We ran HSE06 on Mn2FeSi (F-43m) (remark: not the ground state; doubtful) and found that its E_f is 0.1 eV per atom.

We ran PBEsol on Cu2In2IrPdZr2 (P-4m2, #115) and found that its E_f is -0.5 eV per atom.

We ran r2SCAN+D3(BJ) on Ti2GaB3 (Imm2) and found that its E_f is -0.6 eV per atom.

We ran MACE-MPA-0 (machine-learned potential) on Ba2CaS4Sr (P2/m, #10) and found that its E_f is -2.1 eV per atom.

We ran r²SCAN on Al3Cu2Pd (P4/mmm, #123) and found that its E_f is -0.4 eV per atom.

We ran r2SCAN+SOC on CNNb4P2 (P-3m1, #164) (remark: doubtful: it includes the strain energy of another functional's geometry) and found that its E_f is -1.0 eV per atom.

We ran AM05 on Mg2S3SeSn2 (Pmm2, #25) and found that its E_f is -0.6 eV per atom.

When In2Se5Sn (P1, #1) is calculated with LDA, the E_f is -0.3 eV per atom.

When HfZr2Ti6CN2 (Cm) is calculated with AM05, the E_f is -0.9 eV per atom.

When NiZnGa (Imma) is calculated with PET-OMat-S (machine-learned potential), the E_f is -0.3 eV per atom.

When Ti4Si3GeSe4 (I-42m) is calculated with AM05 (remark: doubtful: it includes the strain energy of another functional's geometry), the E_f is -1.0 eV per atom.

When Ga5N6Sc (P-4m2, #115) is calculated with PET-OMat-S (machine-learned potential), the E_f is -0.7 eV per atom.

When Bi2Te3 (Pnma, #62) is calculated with LDA, the E_f is -0.1 eV per atom. In the lab, Bi2Te3 (R-3m) shows a formation enthalpy of -78.24 kJ/mol (298 K).

We ran rev-vdW-DF2 on Hf2SSe2Te (P3m1, #156) and found that its E_f is -1.4 eV per atom.

We ran PET-MAD-S 1.6 (machine-learned potential) on CsKCd2AsP (C2/m) and found that its E_f is -0.5 eV per atom.

When Al3BP3Sb (P3m1, #156) is calculated with MACE-MPA-0 (machine-learned potential), the E_f is -0.2 eV per atom.

When AsLaPd2Sb (Cmcm, #63) is calculated with PBEsol, the E_f is -0.9 eV per atom.

When CCaCuN (P4/nmm, #129) is calculated with SCAN, the E_f is -0.4 eV per atom.

We ran MACE-MPA-0 (machine-learned potential) on BaGaPd (P4/nmm, #129) and found that its E_f is -0.6 eV per atom.

We ran r2SCAN+SOC on Sb2TiW5 (P-4m2, #115) and found that its E_f is 0.3 eV per atom.

When Au3Ba2 (R-3m, #166) is calculated with r2SCAN+SOC, the E_f is -0.8 eV per atom.

We ran PBEsol on N2TiVW2 (Imm2, #44) and found that its E_f is -0.8 eV per atom.

We ran SCAN on RuPt2Zn (P4/mmm) and found that its E_f is -0.1 eV per atom.

When Hf2Pd (I4/mcm) is calculated with r²SCAN, the E_f is -0.5 eV per atom.

We ran PET-MAD-S 1.6 (machine-learned potential) on Ge2Si2TiZr (F222, #22) and found that its E_f is -0.4 eV per atom.

We ran rev-vdW-DF2 on HfTi2 (P-6m2) and found that its E_f is 0.1 eV per atom.

When CuSi2Ta (P4/nmm, #129) is calculated with r²SCAN, the E_f is -0.4 eV per atom.

When Al2InIr2NiTi3 (Amm2, #38) is calculated with HSE06, the E_f is -0.8 eV per atom.

When AlC4Hf2Zr (Pmmm, #47) is calculated with AM05, the E_f is -0.5 eV per atom.

When AlInTiY (P4mm, #99) is calculated with PBEsol (remark: not the ground state), the E_f is -0.3 eV per atom.

We ran MS-B86bl on CsLi2Au3Br6 (C2/m) (remark: doubtful: it includes the strain energy of another functional's geometry) and found that its E_f is -0.8 eV per atom.

When TiNbCN (Pmma) is calculated with PBEsol, the E_f is -1.1 eV per atom.